* amorphous In-Ga-Zn-O (In:Ga:Zn = 4:1:1), Zn atom (bonded to 4 O at 1.93 to 2.11 Å), defect-free, melt-quenched sample 4: LAK on r2SCAN geometries (remark: such values missed their lab check; a learned potential made the glass) nuclear quadrupole coupling constant C_Q of ⁶⁷Zn -20.6 MHz